DFT results

| Crystal | Symmetry | System | Method | Remark | Result |
|---|---|---|---|---|---|
| C14 YOs2 | P63/mmc | - | r²SCAN+rVV10 | - | bulk modulus 231 GPa |
| Pd2Sb | Cmc2_1, orthorhombic | - | DFT-r2SCAN | - | volume 18 Å³ per atom |
| CuZn2AlSe4 | I-42m | interstitial Cl | the study of a defect in HSE06 (with r²SCAN's lattice and size correction) | - | defect's donor level by HSE06, below the conduction-band bottom 1.54 eV; defect's acceptor level by HSE06, above the valence-band top 0.85 eV; defect's deepest level by HSE06, from the nearer band edge 0.85 eV |
| rocksalt hafnium(III) nitride | - | (100) face | DFT-r2SCAN | on (100), with the saddle 0.43 eV below the gas | barrier to splitting gaseous H2O in r2SCAN 0.00 eV |
| Pt3Bi4Te2 | P2_1, monoclinic | (100) face | DFT-r2SCAN | on the BiTe side of (100), O next to Bi, H to Pt | barrier to splitting gaseous H2O in r2SCAN 0.93 eV; barrier to splitting adsorbed H2O in r2SCAN 1.16 eV; transition-state energy for splitting H2O in r2SCAN 0.925 eV; energy of H2O's fragments side by side in r2SCAN 0.67 eV |
| cubic Laves phase UIr2 | - | - | DFT-r2SCAN | - | root-mean-square Fermi velocity 2.47 10⁵ m/s; plasma frequency along a 3.47 eV; plasma frequency along b 3.47 eV; plasma frequency along c 3.47 eV |
| Mo2Ga2C | P63/mmc | (0001) surface | the study of adsorption in BEEF-vdW (on RPBE's structures) | - | spread of the adsorption energy of H over BEEF-vdW's ensemble 0.10 eV; spread of the adsorption energy of N over BEEF-vdW's ensemble 0.27 eV; spread of the adsorption energy of H less that of N over BEEF-vdW's ensemble 0.19 eV |
| Y2ReC2 | Pnma, orthorhombic | - | DFT-r2SCAN | - | density 7.75 g/cm³; energy above competing phases -52 meV/atom; cohesive energy 6.72 eV/atom; states at Fermi level 0.38 per eV per atom |